HSE06 predicts that a pair made of vanadium on the Si site and a Si vacancy defect in 4H-carborundum (4H polytype, charge -1, spin 1, on the hexagonal site of Si and the quasi-cubic site of Si, about Cs symmetry) has a net spin on all the C atoms of 2.02 electrons, a net spin on all the Si atoms of 0.09 electrons and a net spin on all the V atoms of -0.12 electrons.

r²SCAN on HSE06 geometries gives a Si-vacancy complex (Si_C–Vac_C) in diamond (carbon) (charge +1, spin 1/2, about C2h symmetry) a net spin on all the C atoms of 0.99 electrons and a net spin on all the Si atoms of 0.01 electrons.

HSE06 predicts that the C-Si pair (C_O–Si_Zr) in monoclinic zirconium(IV) oxide (charge +3, spin 1/2, on the O site with 3 Zr at a mean 2.09 Å, about C1 symmetry) has a net spin on all the C atoms of 0.55 electrons, a net spin on all the O atoms of 0.29 electrons, a net spin on all the Si atoms of 0.02 electrons and a net spin on all the Zr atoms of 0.13 electrons.

DD-PBE0 on HSE06 geometries gives the C-Sc pair (C_O–Sc_Hf) in monoclinic hafnium(IV) oxide (P21/c, #14) (charge +1, spin 1, on the O site with 3 Hf at a mean 2.08 Å, about C1 symmetry) (remark: the ground state is unsure) a net spin on all the C atoms of 1.21 electrons, a net spin on all the Hf atoms of 0.17 electrons, a net spin on all the O atoms of 0.52 electrons and a net spin on all the Sc atoms of 0.10 electrons.